Task: estimate the r²SCAN result for Sc₃Ru₂ [I4/mmm, no. 139].
Answer: bare Drude plasma energy 4.39 eV, minimum Drude plasma frequency over polarization directions 4.11 eV, lowest plasmon energy 12.35 eV, solar absorptance at zero transmittance 46 %, visible light transmittance of a 10 nm film 30 % and spectral width of the indefinite-permittivity range 0.00 eV

Q: What does r2SCAN+rVV10 give for Y₃Bi₂Te [Immm, no. 71]?
A: The bare Drude plasma energy is 3.81 eV, the minimum Drude plasma frequency over polarization directions is 3.75 eV, the lowest plasmon energy is 1.02 eV, the transparency bandwidth above the plasmon resonance is 0.01 eV, the solar absorptance at zero transmittance is 62 % and the visible light transmittance of a 10 nm film is 39 %.

Q: What does r²SCAN give for CaSn₃ [Pm3̄m, no. 221]?
A: The bare Drude plasma energy is 5.16 eV, the lowest plasmon energy is 13.42 eV, the plasmonic FOM (−Re ε/Im ε) at 633 nm is 1.6, the solar absorptance at zero transmittance is 17 %, the visible light transmittance of a 10 nm film is 18 % and the average interband ε₂ between 800 and 2500 nm is 95.

Task: estimate the r²SCAN result for Ir₂CuInB [P4/mmm, no. 123].
Answer: bare Drude plasma energy 4.62 eV, minimum Drude plasma frequency over polarization directions 3.79 eV, lowest plasmon energy 10.02 eV, solar absorptance at zero transmittance 53 %, visible light transmittance of a 10 nm film 31 % and spectral width of the indefinite-permittivity range 0.16 eV